formula & space group & method & inverse range of the screening [Å⁻¹] \\
\hline
rhombohedral Na4TeI2 & R-3m & a fit to the RPA's screening (on r2SCAN's bands) & 1.04 \\
rhombohedral BiSbBr6 & R3 & a fit to the RPA's screening (on r2SCAN's bands) & 1.13 \\
tetragonal Cs3MgBrCl4 & I4/mcm & a fit to the RPA's screening (on r2SCAN's bands) & 1.22 \\
NaCl-type potassium iodide & - & a fit to the RPA's screening (on r2SCAN's bands) & 1.15 \\
tetragonal KAlSe2 & I-42d & a fit to the RPA's screening (on r2SCAN's bands) & 1.15 \\
cubic ordered Rb0.5K0.5I & Fm-3m & a fit to the RPA's screening (on r2SCAN's bands) & 1.18 \\
orthorhombic lithium tetrachlorozincate & Cmmm & a fit to the RPA's screening (on r2SCAN's bands) & 1.31 \\
rhombohedral ordered Cd0.5Zn0.5Se0.5S0.5 & R3m & a fit to the RPA's screening (on r2SCAN's bands) & 1.23 \\